With PBEsol+DMFT, we obtain for In substituting for Mg in MgZrCo4 (space group F-43m) (1 in 4) a largest lasting moment of a d shell in the paramagnet of 0.424 μB and a largest instantaneous moment of a d shell of 1.496 μB.
Calculations on the neutral point defect Li<sub>i</sub> in monoclinic B<sub>7</sub>P<sub>4</sub>AsSb<sub>2</sub> (space group Cm) (42-atom cell, from the pure elements) with BLYP (remark: doubtful: it includes the strain energy of another functional's geometry) yield a formation energy of 1.81 eV.
With r2SCAN meta-GGA, we obtain for the point defect Ag<sub>Zn</sub> in hexagonal InZnLa (space group P6<sub>3</sub>mc) (1 in 8) a substitution energy of 0.39 eV.
Calculations on the (010) surface of monoclinic AuCsClF<sub>2</sub> (space group C2/m) (9.8 Å film) with HSE06 hybrid DFT yield a computed band gap of 2.79 eV.
Calculations on a 2D form of rhombohedral Y<sub>2</sub>CBr<sub>2</sub> (space group R-3m) (3 layers) with optB88-vdW yield a mean electron effective mass of 0.34 m_e.
Calculations on the (110) surface of L21 InNi<sub>2</sub>Zr (4.4 Å film) with PBEsol+DMFT yield a largest lasting moment of a d shell in the paramagnet of 0.059 μB, a largest instantaneous moment of a d shell of 1.012 μB and a mass enhancement of the quasiparticles of 1.115.
Calculations on a neutral O vacancy (site 2 of 3) in FeSO4 (space group Pmn21) (24-atom cell) with r2SCAN+rVV10 (remark: not the ground state) yield a net spin moment of the cell of 16 μB and a largest spin moment on one atom of 3.601 μB.
Calculations on the point defect Pt<sub>V</sub> in bcc V (3.12% Pt) with DFT-LDA yield a density of states within about 0.4 eV of the Fermi level of 1.388 states/eV per atom.